First-principles data

[finite-field PBEsol] otherwise H-passivated (110) surface of Si, those unreacted Si-H bonds that were held in place (9 per cell) around the step GeH3* → GeH* + H2(g) (at two bonded surface atoms (Si-GeH3 and Si-H)), 1.3 nm² cell (remark: not checked against measurements; each bond is taken as a local mode): sum of the infrared intensities of their stretching vibrations before the step, for light polarized along the surface normal = 54 km/mol
[finite-field PBEsol] α-cristobalite SiO2(101) with a single-silanol density of 4.9 nm⁻², those unreacted O-H bonds that were held in place (4 per cell) around the step O-H* + Mo(NtBu)2(NMe2)2 → O-Mo(NtBu)2(NMe2)* + HNMe2, 1.6 nm² cell (remark: not checked against measurements; the product may have lower forms; each bond is taken as a local mode): total integrated IR intensity of their stretching bands after the step (out-of-plane polarization) = 13 km/mol